Ti4CoCu8Al3 (P4/mmm) / EAM (force field) (remark: doubtful: it relaxed to a cell whose proportions differ from the given one's by over 8%) / V/N 14.3 Å³/atom
Sb2TeO6 (Ccce) / SevenNet-l3i5 (machine-learned potential) / V/N 14.0 Å³/atom